DFT results

a-La2O3, reaction La-O + HF → La-F + H-O of one molecule with one La-O bond, at one 2.36 Å bond picked for a low transition state, with the attacked La bonded to 6 O, and the leaving O to 3 La at angles of 106° and 106° to the bond, in the product by r2SCAN+rVV10 (remark: a learned potential made the glass; other bonds change too; the molecule falls apart with no barrier; the attacked bond doesn't fully break) → La–O distance (attacked atom to leaving atom) 2.70 Å, distance of the molecule's fluorine atom from the attacked lanthanum atom 3.02 Å, r(F_mol···H_transferred) 1.96 Å, O···H distance (leaving atom to transferred atom) 0.98 Å
amorphous LaAlO3, reaction La-O + NH3 → La-NH2 + H-O of one molecule with one La-O bond, at one 2.79 Å bond picked for a low transition state, with the attacked La bonded to 6 O, and the leaving O to 4 La at angles of 87°, 127° and 130° to the bond, in the product by r2SCAN+rVV10 (remark: a learned potential made the glass; other bonds change too; the attacked bond doesn't fully break) → La–O distance (attacked atom to leaving atom) 2.95 Å, distance of the molecule's nitrogen atom from the attacked lanthanum atom 2.88 Å, r(N_mol···H_transferred) 1.54 Å, O···H distance (leaving atom to transferred atom) 1.02 Å